{"compound": "Zr2S3", "space_group": "P-31c", "system": "neutral Zr interstitial, supercell of 40 atoms", "method": "r²SCAN+SOC", "density of states within about 0.4 eV of the Fermi level [states/eV per atom]": 0.513}
{"compound": "WPd5Cu4", "space_group": "P4/mmm", "system": "neutral W antisite on the Cu site (site 1 of 2), 40-atom simulation cell, with respect to the elemental phases", "method": "SevenNet-l3i5 (machine-learned potential)", "formation energy [eV]": 0.7}